DFT results

* MoBe (Pm-3m), (211) surface: r²SCAN WF 3.84 eV
* TmIrSn (P-62m), (30-32) surface: r²SCAN WF 4.01 eV
* TaMo7 (Immm), (114) surface: r²SCAN WF 4.54 eV
* WMo3 (Fm-3m), (311) surface: r²SCAN WF 3.91 eV
* Nb5Sb4 (I4/m), (110) surface: r²SCAN WF 4.18 eV
* BaFe2Al9 (P6/mmm), (11-20) surface: r²SCAN WF 3.90 eV
* α-tungsten monoboride, (105) surface: GGA-PBEsol WF 5.05 eV
* Nb4NiGe (P4/mcc), (211) surface, no spin: r²SCAN WF 4.25 eV
* Ta6O (C2/m), (11-2) surface: r²SCAN WF 3.62 eV
* Sc2GeSe (I41/amd), (101) surface: r²SCAN WF 3.70 eV
* CaCuGa4 (Cmcm), (130) surface: r²SCAN WF 4.24 eV
* TaV3 (Fm-3m), (210) surface: GGA-PBEsol WF 4.16 eV
* V3N2 (R-3c), (11-26) surface: r²SCAN WF 3.81 eV
* Ag3Al (P63/mmc), (30-31) surface: r²SCAN WF 4.50 eV
* ScReAl (Imma), (121) surface: r²SCAN WF 3.96 eV
* Ti4MoTe4 (I4/m), (110) surface: GGA-PBEsol WF 3.56 eV